formula & space group & method & incompressibility [GPa] \\
\hline
triclinic MoCaO$_{3}$ & P$\bar{1}$, no. 2 & r2SCAN & 148 \\
cubic CuIrHf$_{2}$ & Fm$\bar{3}$m, no. 225 & r2SCAN & 180 \\
Fe₃WNbHf & R3m & r2SCAN & 180 \\
tetragonal Ti$_{4}$La$_{5}$N$_{10}$ & I4/mmm, no. 139 & r2SCAN & 149 \\
cubic PbGa$_{6}$ZnAs$_{8}$ & F$\bar{4}$3m, no. 216 & r2SCAN & 66 \\
hexagonal VGaIn$_{2}$O$_{6}$ & P$\bar{6}$m2, no. 187 & r2SCAN & 197 \\
monoclinic AgK$_{4}$TeS$_{2}$ & C2, no. 5 & r2SCAN & 16 \\
TiRuO4 & I41md & r2SCAN+U & 249 \\
triclinic trizinc bis(orthophosphate) & P$\bar{1}$, no. 2 & r2SCAN & 93 \\
tetragonal In$_{3}$Ir$_{12}$TaB$_{2}$ & P$\bar{4}$m2, no. 115 & r2SCAN & 284 \\
cubic Ni$_{3}$MoTi$_{4}$ & Im$\bar{3}$m, no. 229 & r2SCAN & 174 \\
monoclinic AlMn$_{2}$NiLi$_{2}$O$_{8}$ & P2$_{1}$, no. 4 & r2SCAN+U & 148 \\
hexagonal AlFe$_{3}$ZrY & P6$_{3}$mc, no. 186 & r2SCAN & 104 \\
Mg2ScNbO6 & R3 & r2SCAN & 161 \\
tetragonal ZnNi$_{4}$Co$_{4}$ & I4/mmm, no. 139 & r2SCAN & 199 \\
ZrOsB2 & Pnma & r2SCAN & 260 \\